DFT results

Q: What does revTPSS give for Sn<sub>V</sub> in CaV<sub>2</sub>O<sub>6</sub> in C2/m (1 in 6)?
A: The M<sub>tot</sub> per cell is 1 Bohr magnetons and the highest spin moment of any atom is 0.699 Bohr magnetons.

Q: What does GGA-PBEsol give for Te<sub>I</sub> in MgH<sub>4</sub>O<sub>2</sub>I<sub>2</sub> in C2/m (1 in 6)?
A: The M<sub>tot</sub> per cell is 1 Bohr magnetons and the highest spin moment of any atom is 0.322 Bohr magnetons.

Task: estimate the r²SCAN result for Cl<sub>O</sub> in Ba<sub>2</sub>RuInO<sub>6</sub> in Fm-3m (1 in 18) (remark: not the ground state).
Answer: M<sub>tot</sub> per cell 8 Bohr magnetons and highest spin moment of any atom 1.732 Bohr magnetons

Q: What does r2SCAN+D3(BJ)-ATM give for Na substituting for Mg in karrooite (MgTi2O5) in Cmcm (1 in 6)?
A: The M<sub>tot</sub> per cell is 0.999 Bohr magnetons and the highest spin moment of any atom is 0.108 Bohr magnetons.

Task: estimate the rMS-RPBEl result for Si<sub>O</sub> in zircon-type GdVO<sub>4</sub> (12.5% Si).
Answer: M<sub>tot</sub> per cell 16 Bohr magnetons and highest spin moment of any atom 6.814 Bohr magnetons

Task: estimate the GGA-PBEsol result for neutral V<sub>O</sub> (next to 1 Ti) in BaTiO<sub>3</sub> in Pm (30-atom cell) (remark: doubtful: the moment doesn't fit the electron count, so bands are partly filled on this k-mesh).
Answer: M<sub>tot</sub> per cell 1.149 Bohr magnetons and highest spin moment of any atom 0.089 Bohr magnetons

Task: estimate the BLYP result for Mo<sub>In</sub> in CuAu-type CuInS<sub>2</sub> (1 in 8).
Answer: M<sub>tot</sub> per cell 1 Bohr magnetons and highest spin moment of any atom 0.721 Bohr magnetons

Task: estimate the GGA-PBEsol result for neutral H<sub>i</sub> in Cs<sub>4</sub>HBr<sub>3</sub> in Cmmm (32-atom cell).
Answer: M<sub>tot</sub> per cell 1 Bohr magnetons and highest spin moment of any atom 0.024 Bohr magnetons

Q: What does r²SCAN give for a neutral Sn vacancy (4-fold site) in Sn2Ge3SiN8 in R3m (28-atom cell)?
A: The M<sub>tot</sub> per cell is 4 Bohr magnetons and the highest spin moment of any atom is 0.688 Bohr magnetons.

Q: What does r²SCAN give for Bi<sub>Mn</sub> in kutnahorite (CaMnC<sub>2</sub>O<sub>6</sub>) (1 in 4) (remark: doubtful: two programs disagree under PBEsol)?
A: The M<sub>tot</sub> per cell is 16 Bohr magnetons.

Q: What does GGA-PBEsol give for Pt<sub>Cd</sub> in sphalerite-type CdTe (1 in 16) (remark: doubtful)?
A: The M<sub>tot</sub> per cell is 0.219 Bohr magnetons and the highest spin moment of any atom is 0.063 Bohr magnetons.

Q: What does HSE03 give for neutral V<sub>O</sub> in LaAuOS in Cmme (32-atom cell) (remark: doubtful)?
A: The M<sub>tot</sub> per cell is 0.000 Bohr magnetons.

Q: What does r²SCAN give for Sb substituting for S in Y2SSe2 in Cmcm (1 in 6) (remark: doubtful)?
A: The M<sub>tot</sub> per cell is 0.333 Bohr magnetons and the highest spin moment of any atom is 0.118 Bohr magnetons.

Q: What does LDA give for As<sub>Ti</sub> in tetragonal PbTiO<sub>3</sub> in P4mm (1 in 8)?
A: The M<sub>tot</sub> per cell is 1 Bohr magnetons and the highest spin moment of any atom is 0.238 Bohr magnetons.

Q: What does r2SCAN+rVV10 give for Fe<sub>Al</sub> in 2H delafossite AgAlO<sub>2</sub> (1 in 8)?
A: The M<sub>tot</sub> per cell is 5 Bohr magnetons and the highest spin moment of any atom is 4.033 Bohr magnetons.

Q: What does HLE16 give for Bi<sub>Cd</sub> in wurtz-stannite Cu<sub>2</sub>CdSiSe<sub>4</sub> (1 in 4)?
A: The M<sub>tot</sub> per cell is 1 Bohr magnetons and the highest spin moment of any atom is 0.509 Bohr magnetons.

Task: estimate the BEEF-vdW result for Ba<sub>Cs</sub> in CsKCl<sub>2</sub>F<sub>2</sub> in I4mm (1 in 5).
Answer: M<sub>tot</sub> per cell 1 Bohr magnetons and highest spin moment of any atom 0.398 Bohr magnetons

Q: What does HSE give for K<sub>Sr</sub> in orthorhombic SrHfO<sub>3</sub> in Pnma (1 in 8)?
A: The M<sub>tot</sub> per cell is 1 Bohr magnetons and the highest spin moment of any atom is 0.103 Bohr magnetons.

Task: estimate the GGA-PBEsol result for neutral Na<sub>i</sub> in NaBiZr<sub>2</sub>O<sub>6</sub> in C2/m (30-atom cell).
Answer: M<sub>tot</sub> per cell 1 Bohr magnetons and highest spin moment of any atom 0.145 Bohr magnetons

Q: What does SCAN+rVV10 give for O substituting for C (site 3 of 4) in 8H-SiC in P63mc (3.12% O)?
A: The M<sub>tot</sub> per cell is 0.000 Bohr magnetons and the highest spin moment of any atom is 0.000 Bohr magnetons.

Task: estimate the BEEF-vdW result for Se<sub>Sb</sub> in Sr<sub>3</sub>BSbO<sub>3</sub> in P6<sub>3</sub>/mmc (1 in 6).
Answer: M<sub>tot</sub> per cell 1 Bohr magnetons and highest spin moment of any atom 0.028 Bohr magnetons

Task: estimate the r²SCAN result for Ba<sub>Cs</sub> in Cs<sub>2</sub>ZrBr<sub>5</sub>I in I4mm (1 in 8).
Answer: M<sub>tot</sub> per cell 1 Bohr magnetons and highest spin moment of any atom 0.292 Bohr magnetons

Q: What does GGA-PBEsol give for a neutral H interstitial in Ca3InN3 in P63/m (28-atom cell)?
A: The M<sub>tot</sub> per cell is 0.933 Bohr magnetons and the highest spin moment of any atom is 0.044 Bohr magnetons.

Task: estimate the GGA-PBEsol result for Ti<sub>Sc</sub> in ScCuZrSe<sub>4</sub> in Imma (1 in 4) (remark: doubtful).
Answer: M<sub>tot</sub> per cell 0.296 Bohr magnetons and highest spin moment of any atom 0.088 Bohr magnetons

Task: estimate the AK13 result for Ru<sub>Ge</sub> in post-perovskite MgGeO<sub>3</sub> in Cmcm (1 in 6).
Answer: M<sub>tot</sub> per cell 1.998 Bohr magnetons

Task: estimate the r2SCAN+rVV10 result for Bi<sub>Ge</sub> in argutite (GeO<sub>2</sub>) (1 in 8) (remark: doubtful).
Answer: M<sub>tot</sub> per cell 0.249 Bohr magnetons and highest spin moment of any atom 0.061 Bohr magnetons

Q: What does mTASK give for a neutral O vacancy (site 1 of 4) in Mg2CuAs2O8 in P-1 (26-atom cell)?
A: The M<sub>tot</sub> per cell is 2 Bohr magnetons and the highest spin moment of any atom is 0.699 Bohr magnetons.

Task: estimate the r2SCAN+rVV10 result for neutral V<sub>O</sub> (site 3 of 6) in HfTi<sub>2</sub>O<sub>6</sub> in P1 (36-atom cell).
Answer: M<sub>tot</sub> per cell 2 Bohr magnetons and highest spin moment of any atom 0.488 Bohr magnetons

Task: estimate the r2SCAN+D3(BJ) result for Cr<sub>Sb</sub> (site 3 of 3) in SbTe in P-3m1 (1 in 18) (remark: doubtful: the moment doesn't fit the electron count, so bands are partly filled on this k-mesh).
Answer: M<sub>tot</sub> per cell 3.222 Bohr magnetons and highest spin moment of any atom 3.706 Bohr magnetons

Task: estimate the GGA-PBEsol result for N substituting for O in K3WO3F3 in R3 (1 in 9).
Answer: M<sub>tot</sub> per cell 1 Bohr magnetons and highest spin moment of any atom 0.549 Bohr magnetons

Task: estimate the r2SCAN+D3(BJ)-ATM result for Ru<sub>Ga</sub> in GaS in R-3m (1 in 14).
Answer: M<sub>tot</sub> per cell 1 Bohr magnetons and highest spin moment of any atom 0.587 Bohr magnetons

Task: estimate the GGA-PBEsol result for neutral V<sub>Cl</sub> (3-fold site) in EuCl<sub>2</sub> in Pnma (24-atom cell).
Answer: M<sub>tot</sub> per cell 57 Bohr magnetons and highest spin moment of any atom 6.923 Bohr magnetons